compound & theory & remark & result \\
\hline
Pm-3m RuAl(100) on P63mc AlN(10-10) & r²SCAN+rVV10 & this method failed a lab check: work of separation & W$_{sep}$ 3.02 J m-2 \\
BaS$_{3}$ (001) on top of GdNbO$_{4}$ (110) & r²SCAN+rVV10 & - & W$_{sep}$ 0.599 J m-2; shortest interfacial contact distance 2.57 Å; interfacial dipole energy 1.84 eV \\
hexagonal Co (10-11) on top of hexagonal Si$_{3}$N$_{4}$ (10-10) & r²SCAN+rVV10 & this method failed a lab check: work of separation & W$_{sep}$ 2.92 J m-2 \\
P-3m1 SnS2(0001) on R-3 SbI3(0001), fit 2 & r²SCAN+rVV10 & - & W$_{sep}$ 0.200 J m-2; shortest interfacial contact distance 3.63 Å; interfacial dipole energy 0.0397 eV \\
K$_{2}$SiF$_{6}$ (110) on top of HfGeTe$_{4}$ (010) & r²SCAN+rVV10 & - & W$_{sep}$ 0.131 J m-2; shortest interfacial contact distance 3.28 Å; interfacial dipole energy -0.0664 eV \\
AlP (110) on top of cubic ZnS (110) & r²SCAN+rVV10 & - & W$_{sep}$ 1.89 J m-2; shortest interfacial contact distance 2.31 Å; interfacial dipole energy 0.124 eV \\
Pm-3m TmTl(110) on Fm-3m LiCl(100) & r²SCAN+rVV10 & this method failed a lab check: work of separation & W$_{sep}$ 0.605 J m-2 \\
ZnSe (110) on top of MgAl$_{2}$Se$_{4}$ (0001), coincidence cell 2 & r²SCAN+rVV10 & - & W$_{sep}$ 0.173 J m-2; shortest interfacial contact distance 3.48 Å; interfacial dipole energy 0.0392 eV \\
rhombohedral CuAlO$_{2}$ (01-12) on top of SrTiO$_{3}$ (110) & r²SCAN+rVV10 & - & W$_{sep}$ 0.823 J m-2; shortest interfacial contact distance 1.88 Å; interfacial dipole energy 0.861 eV \\
TaO$_{2}$ (110) on top of Te (10-10) & r²SCAN+rVV10 & this method failed a lab check: work of separation & W$_{sep}$ 0.857 J m-2 \\
Pt (111) on NaTaO$_{3}$ (120) & r²SCAN+rVV10 & this method failed a lab check: a work of adhesion's change between two substrates & W$_{sep}$ 0.880 J m-2; work of adhesion (lesser of the work of separation and twice the metal surface energy) 0.883 J m-2; contact angle 125 degrees \\
Ta$_{2}$Te$_{3}$ (20-1) on top of RbCl (100) & r²SCAN+rVV10 & this method failed a lab check: work of separation & W$_{sep}$ 0.209 J m-2 \\
P21/m MoTe2(001) on Fm-3m SrS(100) & r²SCAN+rVV10 & this method failed a lab check: work of separation & W$_{sep}$ 0.335 J m-2 \\
NaMgF$_{3}$ (101) on top of KMgF$_{3}$ (100) & r²SCAN+rVV10 & - & W$_{sep}$ 1.37 J m-2; shortest interfacial contact distance 1.99 Å; interfacial dipole energy 1.59 eV \\
Ba$_{2}$Nb$_{5}$O$_{9}$ (001) on top of CuAl (001) & r²SCAN+rVV10 & - & W$_{sep}$ 1.49 J m-2; shortest interfacial contact distance 1.88 Å; ΔΦ (film relative to the substrate) -0.662 eV \\
SrTiO$_{3}$ (100) on top of orthorhombic CaSnO$_{3}$ (010) & r²SCAN+rVV10 & - & W$_{sep}$ 2.93 J m-2; shortest interfacial contact distance 1.93 Å; interfacial dipole energy 1.65 eV \\
P42/mnm RuO2(110) on Fm-3m Cu(111), fit 3 & r²SCAN+rVV10 & - & W$_{sep}$ 1.97 J m-2; shortest interfacial contact distance 1.87 Å; ΔΦ (film relative to the substrate) 0.589 eV \\
NiSi (011) on top of CdCl$_{2}$ (0001), coincidence cell 2 & r²SCAN+rVV10 & this method failed a lab check: work of separation & W$_{sep}$ 0.229 J m-2 \\
Fm-3m KI(100) on P-3m1 SrZn2P2(0001) & r²SCAN+rVV10 & - & W$_{sep}$ 0.326 J m-2; shortest interfacial contact distance 2.91 Å; interfacial dipole energy -1.04 eV \\
Y$_{2}$C (0001) on top of CuAl$_{2}$ (110) & r²SCAN+rVV10 & - & W$_{sep}$ 2.45 J m-2; shortest interfacial contact distance 2.87 Å; ΔΦ (film relative to the substrate) -0.495 eV \\
NaCl (100) on top of AgAlS$_{2}$ (110) & r²SCAN+rVV10 & - & W$_{sep}$ 0.386 J m-2; shortest interfacial contact distance 2.30 Å; interfacial dipole energy -2.19 eV \\
Fd-3m Si(110) on P-1 HfZrO4(001) [baddeleyite (001)] & r²SCAN+rVV10 & - & W$_{sep}$ 1.85 J m-2; shortest interfacial contact distance 1.70 Å \\
Pd$_{7}$Se$_{4}$ (010) on top of Cu (100) & r²SCAN+rVV10 & - & W$_{sep}$ 2.64 J m-2; shortest interfacial contact distance 2.43 Å; ΔΦ (film relative to the substrate) 0.302 eV \\
R-3m RbLaS2(10-14) on Imma Zn2SnO4(100) [spinel (110)] & r²SCAN+rVV10 & - & W$_{sep}$ 1.37 J m-2; shortest interfacial contact distance 2.18 Å; interfacial dipole energy -0.183 eV \\